When Cu2CdTiSTe3 in Cm, #8 is calculated with r²SCAN, the mean distance from the Ti site to its 4 nearest neighbours is 2.551 Å.
We ran r²SCAN on Ti2NbC2 in C2/c, #15 and found that its mean distance from the Ti site to its 4 nearest neighbours is 2.153 Å.
When Sc2TiSnO7 in Cm, #8 is calculated with r²SCAN, the mean distance from the Ti site to its 4 nearest neighbours is 1.839 Å.
We ran PBEsol on Ag2PbTiS2Se2 in C2, #5 and found that its mean distance from the Ti site to its 4 nearest neighbours is 2.340 Å.